DFT results

Compound & Space group & Case & Functional & Calculated band gap [eV] & experiment \\
\hline
V2Al3 & P4/m & - & LAK & 0.00 & - \\
calcium magnesium dioxide (CaMgO2) & P4/nmm & - & HSE & 4.37 & - \\
ordered Ga0.5Al0.5Se0.5S0.5 & P3m1 & - & MS2 & 1.84 & - \\
stannite Cu2CdGeSe4 & I-42m & +1.6% uniaxial strain along [100] & HSE12s & 1.13 & unstrained Cu2CdGeSe4 (α, stannite type, I-42m): band gap 1.2 eV \\